Calculated properties

With LDA, we obtain for the (110) MoNi2Zn surface (P4/mmm) (5.6 Å film) (remark: doubtful) a mean density of states in a window of roughly ±0.2 eV centred on EF of 0.914 states/eV per atom.
With HISS, we obtain for a thin film exposing the (100) face of MgLaIrGe2 (about 12 Å thick) a mean density of states in a window of roughly ±0.2 eV centred on EF of 0.339 states/eV per atom.
With HSE06, we obtain for TaWCr2 (Fm-3m) a mean density of states in a window of roughly ±0.2 eV centred on EF of 0.541 states/eV per atom and a mean Fermi velocity ⟨vF⟩ of 5.750 10⁵ m/s.
Calculations on the (100) Pd2Au6Al surface (C2/m) (14.1 Å film) with vdW-DF3-opt2 yield a mean density of states in a window of roughly ±0.2 eV centred on EF of 0.341 states/eV per atom.
Calculations on the (111) surface of L12 Pt3Sn (Pm-3m) (11.6 Å film) with r²SCAN yield a mean density of states in a window of roughly ±0.2 eV centred on EF of 0.732 states/eV per atom.
Calculations on LaRhSn (P-62m) with PBEsol yield a mean density of states in a window of roughly ±0.2 eV centred on EF of 0.720 states/eV per atom.
Calculations on LaRh2SbAs (P4/nmm) with r2SCAN+rVV10 yield a mean density of states in a window of roughly ±0.2 eV centred on EF of 0.635 states/eV per atom.
Calculations on the (001) ordered Ta0.8Nb0.2C surface (I4/m) (6.7 Å film) with r2SCAN+SOC yield a mean density of states in a window of roughly ±0.2 eV centred on EF of 0.311 states/eV per atom.
With GAM, we obtain for Sc5Bi (Cmmm) a mean density of states in a window of roughly ±0.2 eV centred on EF of 1.655 states/eV per atom.
Calculations on the (110) surface of Mg2AuAg (Fm-3m) (18.5 Å film) with PBEsol yield a mean density of states in a window of roughly ±0.2 eV centred on EF of 0.305 states/eV per atom.
Calculations on the (001) surface of MgAgCu (P4/nmm) (10.0 Å film) with LDA yield a mean density of states in a window of roughly ±0.2 eV centred on EF of 0.368 states/eV per atom.
Calculations on the (0001) ScPd2In2 surface (P-3m1) (10.9 Å film) with WC yield a mean density of states in a window of roughly ±0.2 eV centred on EF of 0.379 states/eV per atom.
Calculations on the (10-10) Y2RuFe3 surface (P63/mmc) (4.4 Å film) with PBEsol yield a mean density of states in a window of roughly ±0.2 eV centred on EF of 1.075 states/eV per atom, a degree of spin polarisation around EF of -41.18 % and a maximum local spin moment of 2.449 μB.
With r²SCAN, we obtain for nickel digermanide (NiGe2) (Fm-3m) a mean density of states in a window of roughly ±0.2 eV centred on EF of 0.343 states/eV per atom and a mean Fermi velocity ⟨vF⟩ of 8.359 10⁵ m/s.
With BLYP, we obtain for the (100) Co3Si surface (I4/mmm) (7.1 Å film) a mean density of states in a window of roughly ±0.2 eV centred on EF of 1.367 states/eV per atom, a degree of spin polarisation around EF of -61.90 % and a maximum local spin moment of 1.690 μB.
With rMS-RPBEl, we obtain for InGa4As2Sb3 (R3m) a mean density of states in a window of roughly ±0.2 eV centred on EF of 0.027 states/eV per atom.
Calculations on the (010) Hf2Zr2NbN5 surface (Imm2) (6.8 Å film) with HSE06 (remark: doubtful) yield a mean density of states in a window of roughly ±0.2 eV centred on EF of 0.256 states/eV per atom.
Calculations on the (10-11) Sr2Ca2Zn3 surface (R-3m) (8.9 Å film) with HSE06 yield a mean density of states in a window of roughly ±0.2 eV centred on EF of 0.460 states/eV per atom.
With r2SCAN+rVV10, we obtain for the (110) Zr2Ni2GeSb surface (I-42d) (8.4 Å film) a mean density of states in a window of roughly ±0.2 eV centred on EF of 0.590 states/eV per atom.
Calculations on a thin film exposing the (110) face of Sc2ZrZn (about 9 Å thick (on the ordered crystal's own axes), with Y for the outermost Sc) with mTASK yield a mean density of states in a window of roughly ±0.2 eV centred on EF of 0.859 states/eV per atom.
Calculations on a (100) slab of tantalum diboride (TaB2) (I41/amd) (9.5 Å film) with BEEF-vdW yield a mean density of states in a window of roughly ±0.2 eV centred on EF of 0.241 states/eV per atom.
With PBEsol, we obtain for a (11-20) slab of vanadium aluminium carbide (V2AlC) (R3m) (8.6 Å film) a mean density of states in a window of roughly ±0.2 eV centred on EF of 0.781 states/eV per atom.
Calculations on the (100) surface of Sc2Cu2Zn (P4/mbm) (10.5 Å film) with mBEEF yield a mean density of states in a window of roughly ±0.2 eV centred on EF of 0.796 states/eV per atom.
Calculations on the (11-20) NiCu4Al2 surface (R3m) (4.0 Å film) with PBEsol yield a mean density of states in a window of roughly ±0.2 eV centred on EF of 0.720 states/eV per atom.
With HSE06, we obtain for the (100) WZnAl2 surface (I-4m2) (9.2 Å film) a mean density of states in a window of roughly ±0.2 eV centred on EF of 0.232 states/eV per atom.
With r²SCAN, we obtain for a thin film exposing the (100) face of LaAuInGa2 (about 9 Å thick ({100} on the underlying tetragonal axes)) a mean density of states in a window of roughly ±0.2 eV centred on EF of 0.585 states/eV per atom.
Calculations on the (110) surface of Sr4Mg5La (P4/mmm) (11.5 Å film) with vdW-DF yield a mean density of states in a window of roughly ±0.2 eV centred on EF of 0.959 states/eV per atom.
With LDA, we obtain for the (110) CoNi2Cu2Al5 surface (P4mm) (8.2 Å film) a mean density of states in a window of roughly ±0.2 eV centred on EF of 0.460 states/eV per atom and a maximum local spin moment of 0.009 μB.
With HSE06, we obtain for a thin film exposing the (100) face of TaGa2Al (about 11 Å thick ({110} on the underlying tetragonal axes), with Cd for the outermost Al) a mean density of states in a window of roughly ±0.2 eV centred on EF of 0.370 states/eV per atom.
With mBEEF, we obtain for the (311) CaTl3 surface (Pm-3m) (8.6 Å film) (remark: doubtful) a mean density of states in a window of roughly ±0.2 eV centred on EF of 0.487 states/eV per atom.
Calculations on the (10-11) Ni3Cu2 surface (R-3m) (4.3 Å film) with optB88-vdW yield a mean density of states in a window of roughly ±0.2 eV centred on EF of 1.328 states/eV per atom, a degree of spin polarisation around EF of -73.72 % and a maximum local spin moment of 0.695 μB.
Calculations on the (110) TiMnRuAl surface (F-43m) (8.4 Å film) with MS-B86bl (remark: doubtful) yield a mean density of states in a window of roughly ±0.2 eV centred on EF of 0.625 states/eV per atom, a degree of spin polarisation around EF of -33.83 % and a maximum local spin moment of 3.675 μB.